Computed values

Q: What does r2SCAN+rVV10 give for tetragonal (P42/nmc) Hf0.5Zr0.5O2 with Ca on 3.12% of the cation sites and compensating vacancies on 1.56% of the O sites (clamped to the polar phase's (111) plane at -2% biaxial strain, in its own lowest orientation, one quasi-random Zr16Hf15CaO63 cell) (remark: the tetragonal cell is distorted, and is tetragonal only on average)?
A: The mean Z* of Ca is 2.53 e, the mean Z* of Hf is 5.22 e, the mean Z* of Zr is 5.36 e and the mean Z* of O is -2.64 e.

Task: estimate the r2SCAN+rVV10 result for ZrO2:Ca (3.12 cat%) in the monoclinic P21/c phase with compensating V_O on 1.56% of sites (on a (001) polar-phase template at -1% epitaxial strain, in its own energetically favored orientation, one Zr31CaO63 quasirandom configuration).
Answer: mean Z* of Ca 2.57 e, mean Z* of Zr 5.28 e and mean Z* of O -2.64 e